First-principles data

α-cristobalite SiO2(101) with 4.9 single silanols per nm², reaction O-SiH2I* + OH → O-SiHI* + H2O (hydrogen abstraction by a radical; following O-H* + SiH2I2 → O-SiH2I* + HI; the grafted Si is bonded to one O of the surface), 1.63 nm² cell
functional: r²SCAN+rVV10
remark: the saddle may be that of another motion
change in the cell's outward dipole (at the transition state, from the surface before the step): 0.24 e Å

Ge(110), with one H on each top Ge atom, etch step (*Ge)(*GeH)GeCl2 + HCl(g) → (*GeH)GeCl3 + *GeH (HCl breaking the Ge-Ge back bond; once the site has reacted with 1 HCl), 1.36 nm² cell
functional: r²SCAN+rVV10
change in the cell's outward dipole (with the products adsorbed, from the surface before the step): -0.17 e Å